Computed values

With PET-OMat-S (machine-learned potential), we obtain for ordered Hf0.25Zr0.75 in Pmmm a shear modulus (Hill average) of 30.86 GPa, a Young's modulus (Hill average) of 82.66 GPa, a Poisson's ratio (Hill average) of 0.339, a longitudinal speed of sound in a polycrystal of 3.944 km/s, a transverse speed of sound in a polycrystal of 1.946 km/s and an elastic Debye temperature of 228.6 K.
Calculations on AlBP2 in P-4m2 with LDA yield a shear modulus (Hill average) of 76.96 GPa, a Young's modulus (Hill average) of 189.6 GPa, an elastic constant C11 of 229.5 GPa, an elastic constant C12 of 31.93 GPa and an elastic constant C13 of 75.55 GPa.
Calculations on Al2CS in P3m1 (in the unit cell of Ga2CS) with PBEsol yield a shear modulus (Hill average) of 56.13 GPa, a Young's modulus (Hill average) of 135.8 GPa, an elastic constant C13 of 21.43 GPa, an elastic constant C44 of 38.21 GPa and a transverse speed of sound in a polycrystal of 4.676 km/s.
Calculations on AgCoNiAl3 in P3m1 with PET-OMat-S (machine-learned potential) yield a shear modulus (Hill average) of 48.90 GPa, a Young's modulus (Hill average) of 130.7 GPa, an elastic constant C11 of 236.4 GPa, an elastic constant C12 of 97.87 GPa, an elastic constant C13 of 85.41 GPa and an elastic constant C33 of 195.5 GPa.